When an unsupported (011) nanosheet comprising 8 cationic layers of orthorhombic Pca21-HfO2 (1 by 2 cell, polar axis c, positive face takes up 1 OH⁻ and negative face an equal number of H⁺ per 74 Å² cell) is calculated with r²SCAN+rVV10 (remark: not checked against measurements), the effective coordination number (ECoN) of cation layer 1 from the positive polar face is 5.5, the effective coordination number (ECoN) of cation layer 2 from the positive polar face is 6.7, the effective coordination number (ECoN) of cation layer 3 from the positive polar face is 6.6, the effective coordination number (ECoN) of cation layer 4 from the positive polar face is 6.7, the effective coordination number (ECoN) of cation layer 5 from the positive polar face is 6.6 and the effective coordination number (ECoN) of cation layer 6 from the positive polar face is 6.7.
When an N atom (in C8H24N4Zr; bonded to 2 C and Zr, and to Si of the surface) of reacted Zr(NMe2)4 (split into C6H18ClN3Zr (with Cl from the slab, with no bond to the surface) and C2H6N (on Si)) on Cl-terminated Si(100)-(2×1) (one Cl per dimer atom) (surface coverage 0.85 nm⁻²) is calculated with HSE06 ΔSCF on r²SCAN+rVV10 geometries (remark: its lab check passed, but had no case like this; other products may be lower), the N 1s XPS peak position on a binding-energy scale zeroed at the adsorbate-free surface's vacuum level and calibrated with one measured line is 404.12 eV.
When the reaction HCOO* → HCO* + O* on Rh(111) is calculated with r²SCAN+rVV10//rev-vdW-DF2 (remark: not checked against measurements; the slab's lower magnetic state isn't used), the reaction energy E_rxn, non-interacting separate adsorbates is 0.28 eV.
We ran ωB97M-V//ωB97X-D3(BJ) on gaseous Al(MeCp) (name: (methylcyclopentadienyl)aluminium) and found that its spin degeneracy of the electronic ground state is 1.